Calculations on Sn2CN4 in Aea2 with PBEsol yield a mean atomic volume of 19.0 Å^3/atom.